hydrogenated a-SiCN containing 39 atom % H (Si36N22C28H54 supercell), reaction Si-N + HBr → Si-Br + H-N of one molecule with one Si-N bond, one representative bond, length 1.77 Å, reacting Si center with 1 N and 3 C neighbors, departing N with 3 Si at 113° and 119° relative to the bond / r2SCAN+rVV10 (remark: not checked against measurements; the glass is a bond-switching model; the molecule is no longer intact at the start) / energy of the molecule beside the bond before it reacts (relative to the free gas and the empty glass): -0.50 eV